* Mn2Co3NiAu2N (#42), -2.25% biaxial strain parallel to (001): PBEsol net magnetic moment 1.08 μB/atom
* Ba2Ga3Al4Ge (barium gallium aluminum germanide) (#115), +4.5% biaxial strain parallel to (001): rMS-RPBEl density of states within about 0.2 eV of the Fermi level 0.316 states/eV per atom
* anticotunnite Mg2Ge, (001) biaxial strain, ε∥ = +1.6%, ε⊥ = 0: CHGNet 0.3.0 (machine-learned potential) energy relative to the unstrained cell 3.269 meV/atom, mean in-plane stress, positive in tension 1.579 GPa
* Rb2GeBr3Cl2I (#8), Cm ordered phase, 50% dissimilar pairs: r2SCAN onset of strong absorption (10 per μm) 5.184 eV, reflectance at 589 nm 12.07 %, refractive index at 589 nm 2.005, extinction coefficient at 589 nm 0.301, refractive index at 193 nm 2.101, extinction coefficient at 193 nm 0.713
* Pd-Ag-Zn-Al compound PdAgZnAl (#216): PBEsol density of states within about 0.4 eV of the Fermi level 0.275 states/eV per atom
* Sc5InGaN7 (R3m): r2SCAN mean electron effective mass 0.37 m_e
* Sr2BiI (R-3m): PET-OMat-S (machine-learned potential) volume 42.2 Å³/atom
* Y2InGa2N5 (I4mm), on the lattice of Sc2InGa2N5: HSE06 calculated smallest direct gap 1.400 eV, median energy of the optical transitions 7.096 eV
* Mg2Zn2S3Te (Pmmm): r2SCAN formation energy -0.97 eV/atom
* Cd-La-Au-Zn compound CdLaAu2Zn2 (#164): SevenNet-0 (machine-learned potential) volume 21.1 Å³/atom
* Sc-Pt-Ga compound Sc3Pt2Ga (#71), (010) biaxial strain, ε∥ = +1%, ε⊥ = 0: r2SCAN mean distance to the nearest neighbour 2.743 Å, shortest distance from Ga to its first shell of neighbours 2.810 Å, longest distance from Ga to its first shell of neighbours 3.588 Å
* Pd3Sb (palladium antimonide) (#221): HSE06 formation energy -0.54 eV/atom
* RbAuF6 (rubidium gold fluoride) (#148), -0.5% biaxial strain parallel to (0001): DD-RSH-CAM calculated band gap 8.55 eV
* Ni-Ag-Cu compound NiAgCu2 (#10), +1% biaxial strain parallel to (100): EAM (force field) volume 13.5 Å³/atom
* Ca2AuP (calcium gold phosphide) (#160): LC-ωPBE+SOC elastic constant C33 52.66 GPa, elastic constant C44 15.02 GPa, Poisson's ratio (Hill average) 0.288, longitudinal speed of sound in a polycrystal 3.664 km/s, transverse speed of sound in a polycrystal 2.000 km/s, elastic Debye temperature 220.1 K
* AsOFCl2 (#14): HSE06+D3 calculated band gap 4.97 eV